Calculated properties

HSE06 hybrid DFT gives cubic PdGe [F-43m, #216] a density of states N(E) averaged over approximately EF ± 0.2 eV of 0.398 states/eV per atom, a mean Fermi speed of 10.86 10⁵ m/s and an E − E(Pnma) of 559.1 meV/atom. MACE-MPA-0 (machine-learned potential) predicts that TiMoN2 [R-3m] has a V/N of 9.9 Å3/atom.